Calculated properties

crystal & symmetry & case & functional & remark & result \\
\hline
SrRuPb₂O₆ & P2₁/c & (001) slab, thickness t = 12.4 Å & DFT-HSE06 & - & net magnetization 0.13 μ_B/atom \\
Ag₅Sn & R32 & - & r2SCAN+SOC & - & atomic volume 18.2 A^3/atom \\
Ti₃VMoC₅ & Cm & - & DFT-HSE06 & - & atomic volume 9.7 A^3/atom \\
Y3Sb2Se & P-3m1 & (11-20) surface, 4.2 Å film & r2SCAN+D3(BJ)-ATM & - & electron work function 3.27 eV \\
CuGeSiP₃ & - & (010)-oriented slab, ~8 Å thick, indexed on the ordered crystal's axes, outermost P replaced by As & DFT (LDA) & - & conduction band minimum below the vacuum level 5.17 eV \\
SnZnHg2S4 & P-42m & - & DFT-HSE06 & - & atomic volume 26.1 A^3/atom \\
Cu₂MoSe₄ & I-42m & isolated sheet, thickness 1 layer & optPBE-vdW & - & direction-averaged hole mass m_h (harmonic mean) 0.445 m_e \\
Nb₂WSi₂ & P4/mbm & (100) slab, thickness t = 9.8 Å & r2SCAN+SOC & - & surface energy per unit area 2.52 J/m2 \\
chalcopyrite CdGeAs₂ & I-42d & - & B1WC & doubtful: the run may have ended in a false, metastable or unconverged electronic or spin state & calculated energy separation between the highest filled and lowest empty states 0.199 eV \\
W₂IrRh & - & (110)-oriented slab, ca. 8 Å thick, outermost rhodium exchanged for cobalt & DFT-HSE06 & - & electronic density of states near the Fermi level (within about 0.2 eV) 0.495 states/eV per atom; spin polarisation of the electronic states near the Fermi level -1.63 % \\
Co₃Ru₃Ge₂Si & P-62m & - & optPBE-vdW & - & electronic density of states near the Fermi level (within about 0.4 eV) 1.168 states/eV per atom; spin polarisation of the electronic states near the Fermi level -45.78 %; maximum atom-resolved spin moment 1.430 Bohr magnetons \\
Fe₂PdNi & I4/mmm & (100) slab, thickness t = 9.0 Å & DFT-PBEsol & - & net magnetization 1.68 μ_B/atom \\
Li₂MnBr₅ & Cm & - & RS-DDH & - & calculated energy separation between the highest filled and lowest empty states 2.281 eV; maximum atom-resolved spin moment 3.996 Bohr magnetons \\
Zr₆FeCo₅ & Cmmm & - & DFT-PBEsol & - & E_f -0.29 eV per atom \\
rock-salt ScSe & Fm-3m & substitutional Mo on the Sc site, on 1 of 16 sublattice sites & DFT-r2SCAN & - & lattice constant a 5.464 Å; relative change in volume per atom 0.168 % \\
Ru₃PdAl₄ & Pmmm & - & DFT-HSE06 & - & electronic density of states near the Fermi level (within about 0.4 eV) 0.270 states/eV per atom \\